r2SCAN gives a P-on-O substitution (P_O) in MgO (remark: the spin is unsure) an on-site magnetic moment of P in the 0 charge state, integrated over the PAW sphere of 0.35 μB.

r2SCAN predicts that a P-on-O substitution (P_O) in ZnO (remark: this charge state isn't settled) has an on-site magnetic moment of P in the +4 charge state, integrated over the PAW sphere of 0.07 μB and an on-site magnetic moment of P in the 0 charge state, integrated over the PAW sphere of 0.27 μB.